Calculated properties

Calculations on the TiN(100)–1L HfS2 interface with r2SCAN+rVV10 with HSE06 band edges (remark: this method failed a lab check: a barrier's change between two contacts, against spectra) yield an n-type Schottky barrier height of 0.234 eV and a p-type Schottky barrier height of 1.82 eV.
Calculations on YO (R-3m) with r2SCAN yield a volume of 18.1 Å^3/atom.
With r2SCAN+rVV10, we obtain for R-3m B6As(01-12) with a P63/mmc WS2(0001) overlayer a W_sep of 0.541 J/m^2, a minimum interfacial distance of 1.92 angstrom and an interface dipole of 0.469 eV.
Calculations on Cmc21 Mg2PN3(100) with a Fm-3m Al(111) overlayer, fit 2 with r2SCAN+rVV10 (remark: this method failed a lab check: work of separation) yield a W_sep of 1.35 J/m^2.